[DFT-r2SCAN] hexagonal AlN (space group #186), V substituting for Al at a c-type threading screw dislocation (TSD), Burgers vector b = [0001], ξ ∥ [0001], most stable core structure found, defect spacing of 10.0 Å along the dislocation line (remark: this method missed its lab check in Si): dislocation binding energy of the defect with charge 0, positive if attractive = 1.42 eV, dislocation binding energy of the defect with charge +2, positive if attractive = 2.05 eV, dislocation binding energy of the defect with charge +1, positive if attractive = 1.60 eV, dislocation binding energy of the defect with charge -1, positive if attractive = 3.11 eV
[HSE06 on r2SCAN geometries] hexagonal SiC (space group #186), substitutional Cr on the Si site at the Si-core 30° Shockley partial in the basal plane, 4H polytype, Burgers vector 1/3⟨1-100⟩, line along ⟨11-20⟩, glide plane (0001), core structure: glide set, with its core atoms paired along the line, one defect per 12.3 Å of line (remark: the same calculation in r2SCAN missed its lab check in Si): dislocation binding energy of the defect with charge 0, positive if attractive = 0.43 eV, dislocation binding energy of the defect with charge +1, positive if attractive = 1.40 eV, dislocation binding energy of the defect with charge -1, positive if attractive = 0.96 eV
[dielectric-dependent r2SCAN hybrid on r2SCAN geometries] cubic Si (space group #227), Ge substituting for Si at the vacancy-type Frank partial dislocation, Burgers vector 1/3⟨111⟩, line along ⟨110⟩, fault plane (111), core structure: 5/7 ring, with every atom fourfold, one defect per 15.4 Å of line (remark: the same calculation in r2SCAN missed its lab check): dislocation binding energy of the defect with charge 0, positive if attractive = 0.13 eV
[DFT-r2SCAN] cubic Ge (space group #227), substitutional Pb on the Ge site at the 90° Shockley partial dislocation, Burgers vector 1/6⟨112⟩, line along ⟨110⟩, glide plane (111), core structure: glide set, with the double-period reconstruction, one defect per 16.1 Å of line (remark: this method missed its lab check in Si): dislocation binding energy of the defect with charge 0, positive if attractive = 0.51 eV
[dielectric-dependent r2SCAN hybrid on r2SCAN geometries] cubic InP (space group #216), Ge on In's site at the P core of the perfect 60° dislocation, Burgers vector 1/2⟨110⟩, line along ⟨110⟩, glide plane (111), core structure: glide set, with a 5/7 ring and a single period, one defect per 16.7 Å of line (remark: the same calculation in r2SCAN missed its lab check in Si; includes the potential of a charged line, which depends on the cell): dislocation binding energy of the defect with charge +1, positive if attractive = 0.75 eV
[DFT-r2SCAN] cubic GaAs (space group #216), O_i at the As core of the Lomer edge dislocation, Burgers vector 1/2⟨110⟩, line along ⟨110⟩, glide plane (001), core structure: 5/7 ring, one defect per 16.0 Å of line (remark: this method missed its lab check in Si; may be much too strong, as the cell's other dislocations add to the shear; includes the potential of a charged line, which depends on the cell; the crystal between the cell's cores is strongly sheared): segregation energy to the dislocation with EF at VBM + 0.24 eV, sign chosen so that positive means attraction = 1.40 eV, segregation energy to the dislocation with EF at VBM + 0.37 eV, sign chosen so that positive means attraction = 1.57 eV
[DFT-r2SCAN] hexagonal GaN (space group #186), Cu interstitial at a threading edge dislocation, Burgers vector 1/3⟨11-20⟩, line along [0001], glide plane (1-100), core structure: 8 ring, one defect per 10.4 Å of line (remark: this method missed its lab check in Si; the clean core has a lower form, which was corrected for; the core shifts or is rebuilt, so it depends on the defects' spacing): segregation energy to the dislocation with EF at VBM + 0.5 eV, sign chosen so that positive means attraction = 4.37 eV, segregation energy to the dislocation with EF at VBM + 2.03 eV, sign chosen so that positive means attraction = 5.50 eV
[RPBE on PBEsol geometries] Ta (space group Im-3m), interstitial Cl at the ⟨100⟩ edge dislocation, Burgers vector ⟨100⟩, line along ⟨011⟩, glide plane (011), one defect per 9.3 Å of line (remark: the same calculation in r2SCAN missed its lab check): defect–dislocation interaction energy, with attraction counted as positive = 2.77 eV
[HSE06 on r2SCAN geometries] GaSb (space group F-43m), Fe on Ga's site at the Sb core of the 30° Shockley partial, Burgers vector 1/6⟨112⟩, line along ⟨110⟩, glide plane (111), core structure: glide set, with its core atoms paired along the line, one defect per 17.3 Å of line (remark: the same calculation in r2SCAN missed its lab check in Si; one charge is missing in this method; includes the potential of a charged line, which depends on the cell; an electronic state is unsure): segregation energy to the dislocation with EF at VBM + 0.1 eV, sign chosen so that positive means attraction = 0.45 eV, segregation energy to the dislocation with EF at VBM + 0.65 eV, sign chosen so that positive means attraction = 0.45 eV